Calculated properties

Task: estimate the r²SCAN+rVV10 on r²SCAN geometries result for one impact of a neutral 25 eV Ar atom on amorphous HfO<sub>2</sub> bearing 6.7 surface OH per nm² (perpendicular impact, aimed 1.81 Å laterally from a H atom 0.8 Å beneath the top and 1.95 Å from an O atom 1.2 Å beneath the top, 0 K slab, at the instant of greatest force on the projectile) (remark: not checked against measurements; one trajectory, not a mean; a learned potential made the glass).
Answer: relative potential energy (reference: substrate at rest, projectile far from the surface) 13.06 eV

Q: What does DD-PBE0 on HSE06 geometries give for a defect pair of P on the Si site and Sc on the Si site in 4H-silicon carbide (4H polytype, charge +1, spin 1/2, on the quasi-cubic site of Si and the quasi-cubic site of Si, about C1 symmetry, nucleus: P with 4 C at 1.75 to 1.83 Å, part of the defect, 5.14 Å from the atom with the most spin) (remark: the isotropic part lacks core polarization)?
A: The isotropic hfcc a(³¹P) is 1.95 MHz and the ³¹P anisotropic hyperfine coupling constant b (A∥ = a + 2b) is 0.31 MHz.